compound; space group; system; measured; functional; remark; result
TiCs2Sb2; Ibam; neutral Cs self-interstitial, 30-atom host supercell; -; PBEsol; doubtful; calculated widest gap near the Fermi level 0.218 eV
GaRbP; C2/m; neutral Rb vacancy, 36-atom host supercell; -; r²SCAN+D4; -; "calculated widest gap near the Fermi level 0.685 eV; calculated gap between filled and empty levels 0.000 eV"
Ge2Si3; I-4m2; Sn dopant on a Si site (site 2 of 3), sublattice concentration 1/18; -; GFN1-xTB (tight binding); -; "calculated widest gap near the Fermi level 0.260 eV; calculated gap between filled and empty levels 0.260 eV"
AlGa3As4; P-4m2; Si dopant on a Ga site (site 1 of 2), 8.33% Si doping; Ga0.75Al0.25As (alloy, F-43m): band gap 1.81 eV (film, 300 K, direct, reflectivity); MS-PBEl; -; "calculated widest gap near the Fermi level 0.850 eV; calculated gap between filled and empty levels 0.000 eV"
Mg2TaN3; C2/m; -; -; HSE06; -; "calculated widest gap near the Fermi level 2.150 eV; calculated gap between filled and empty levels 2.150 eV"
Zn5Hg3S4Se4; Pm; neutral Se vacancy (site 2 of 4), 32-atom host supercell; -; HSE06; -; "calculated widest gap near the Fermi level 1.939 eV; calculated gap between filled and empty levels 1.939 eV"
BiAgRb2Cl6; I4/m; -; -; r2SCAN; -; "calculated widest gap near the Fermi level 2.505 eV; calculated gap between filled and empty levels 2.505 eV"
ZnSc6GeN8; P-42m; P dopant on a N site (next to 1 Ge and 3 Sc), sublattice concentration 1/16; -; HSE06; -; "calculated widest gap near the Fermi level 2.731 eV; calculated gap between filled and empty levels 2.731 eV"